ScOCl (No. 59), temp. 300 K by r²SCAN+rVV10 => phonon frequency below which 50% of the heat is carried 112 cm^-1, phonon frequency below which 90% of the heat is carried 387 cm^-1
HgCdS<sub>2</sub> (No. 33), temp. 300 K by r²SCAN+rVV10 => phonon thermal conductivity 0.70 W/(m K), phonon thermal conductivity of the isotopically pure crystal 0.71 W/(m K), lattice thermal conductivity including grain-boundary scattering (100 nm grains) 0.60 W/(m K), phonon thermal diffusivity 0.46 mm²/s, volumetric heat capacity at constant volume 1.53 MJ/(m³ K), heat-capacity-weighted anharmonic linewidth (% of frequency) 4.9
Zn<sub>2</sub>Mo<sub>3</sub>O<sub>8</sub> (No. 186) by r²SCAN and r²SCAN+U (remark: signs depend on the cell's orientation) => ionic Pockels tensor component r<sub>51</sub>^ion 2.11 pm/V, ionic Pockels tensor component r<sub>13</sub>^ion 1.18 pm/V, ionic Pockels tensor component r<sub>33</sub>^ion 1.83 pm/V
GeAs<sub>2</sub>O<sub>7</sub> (No. 2), temp. 300 K by r2SCAN => median velocity of phonons carrying heat along the best-conducting direction 2.6 km s⁻¹, median lifetime of heat-carrying phonons along the direction of highest thermal conductivity 12 ps
Bi<sub>4</sub>Te<sub>5</sub>S (No. 8), n-type conduction by HSE06 + spin-orbit coupling => thermoelectric power at 600 K and a carrier density of 1e+18 cm⁻³ -21 uV/K, thermoelectric power at 600 K and a carrier density of 1e+19 cm⁻³ -71 uV/K, thermoelectric power at 600 K and a carrier density of 1e+20 cm⁻³ -78 uV/K
NiGa<sub>2</sub>TeO<sub>6</sub> (No. 15) by r²SCAN+U => Ni RMS displacement per axis at 298 K 0.074 Å, Ga RMS displacement per axis at 298 K 0.073 Å, Te RMS displacement per axis at 298 K 0.069 Å, O RMS displacement per axis at 298 K 0.087 Å
SiO<sub>2</sub> (No. 72), n-type conduction by HSE06 + spin-orbit coupling => thermoelectric power at 900 K and a carrier density of 1e+18 cm⁻³ -548 uV/K, thermoelectric power at 900 K and a carrier density of 1e+19 cm⁻³ -351 uV/K, thermoelectric power at 900 K and a carrier density of 1e+20 cm⁻³ -167 uV/K
CaSc<sub>2</sub>O<sub>4</sub> (No. 63) by r2SCAN => Ca RMS displacement per axis at 298 K 0.078 Å, Sc RMS displacement per axis at 298 K 0.063 Å, O RMS displacement per axis at 298 K 0.072 Å